Computed values

crystal; symmetry; theory; remark; result; measured
BaPtZn₂ intermetallic; R3m, No. 160; DFT (r2SCAN); -; "reflectivity (450 nm) 40 %; reflectivity (550 nm) 59 %; reflectivity (633 nm) 60 %; reflectivity (650 nm) 59 %"; -
lanthanum nickel germanide LaNiGe; P6̄m2, No. 187; DFT (r2SCAN); -; ΔEf -0.7 eV per atom; -
potassium iron fluoride K₃Fe₅F₁₅; Pbam, No. 55; r2SCAN+U; -; "⟨V_Bader⟩(K) 19.0 Å^3; ⟨V_Bader⟩(Fe) 8.6 Å^3; ⟨V_Bader⟩(F) 14.7 Å^3"; -
CoV₂O₆ (cobalt metavanadate); Amm2, No. 38; r2SCAN+U; -; "hole effective mass along b 2.3 m_0; m*h,∥c 3.7 m_0; a-axis hole effective mass 5.4 m_0"; -
KNa2ScBr6; R3; r2SCAN+rVV10 shifted to the HSE06 gap; -; "direct optical absorption onset E_onset at 1 μm⁻¹ 4.83 eV; calculated onset energy in excess of the band gap Eg 0.00 eV; direct optical absorption onset E_onset at 10 μm⁻¹ 4.85 eV; 589 nm absorption coefficient due to k-conserving transitions 0.00 per μm; η_max of an ideal 0.5 μm thick solar cell (direct transitions only) 0.0 %"; -
ZrAu₉ intermetallic; C2/m, No. 12; DFT (r2SCAN); -; "Vzz(Zr) 2.76 ×10²¹ V/m²; ηQ(Zr) 0.81; size of the Zr NMR quadrupolar coupling CQ 11.7 MHz; max. NQR freq. (Zr) 3.20 MHz"; -
Tl2NpF6; Cmcm; r2SCAN+U; -; ΔEf -3.1 eV per atom; -
Y₂CoNi intermetallic; Amm2, No. 38; DFT (r2SCAN); -; "size of the Ni NMR quadrupolar coupling CQ 9.73 MHz; max. NQR freq. (Ni) 5.48 MHz"; -
Pr₂Zn₁₇ intermetallic; R3̄m, No. 166; DFT (r2SCAN); -; "reflectivity (450 nm) 67 %; reflectivity (550 nm) 60 %; reflectivity (633 nm) 59 %; reflectivity (650 nm) 59 %"; -
calcium rhodium silicide Ca₂RhSi₂; C2/m, No. 12; DFT (r2SCAN); -; "mean atoms-in-molecules (AIM) charge on Ca 1.34 e; mean atoms-in-molecules (AIM) charge on Rh -1.26 e; mean atoms-in-molecules (AIM) charge on Si -0.71 e"; -
CsGeHoSe₃; P2₁/m, No. 11; r2SCAN+rVV10; -; ΔE(VB1–VB2) 0.38 eV; -
τ-B₆Hf₂Ni₂₁; -; DFT (r2SCAN); metallic, and in good metals electrons carry most of the heat; "Pugh ratio (K/G) 2.62; longitudinal sound velocity 6.23 km/s; shear wave velocity 3.13 km/s; Debye velocity 3.51 km/s; ΘD 487 K; κL,min 1.5 W m⁻¹ K⁻¹"; -
Rh₄Pt₃ intermetallic; Imm2, No. 44; DFT (r2SCAN); -; "stiffness matrix element C11 453 GPa; stiffness matrix element C12 211 GPa; stiffness matrix element C13 165 GPa; stiffness matrix element C22 386 GPa; stiffness matrix element C23 207 GPa; stiffness matrix element C33 434 GPa"; -
BaAu₆Sn₄ intermetallic; P6̄, No. 174; DFT (r2SCAN); -; "lightness (L*) 85; a* 0.00; b* coordinate in CIELAB colour space 6; CIELAB chroma C* 6"; -
Rb (rubidium); Fddd, No. 70; DFT (r2SCAN); -; "unscreened Drude plasma frequency ħω_p 3.67 eV; energy of the lowest plasmon mode 3.25 eV; energy width of the transparent range above the plasmon 13.46 eV; quasi-static Q_LSPR (−ε1/ε2) at 633 nm 6.0; solar absorptance of an opaque sample 16 %; luminous transmittance of a 10 nm thick film 95 %"; Rb (Im-3m): plasma energy = 3.65 eV (from optical plasma edge, core polarisation neglected)
BaSr₂CaRh intermetallic; P4/mmm, No. 123; DFT (r2SCAN); -; "size of the Sr NMR quadrupolar coupling CQ 59.2 MHz; max. NQR freq. (Sr) 9.86 MHz; Vzz(Ca) -3.90 ×10²¹ V/m²; ηQ(Ca) 0.00; size of the Ca NMR quadrupolar coupling CQ 3.85 MHz; max. NQR freq. (Ca) 0.824 MHz"; -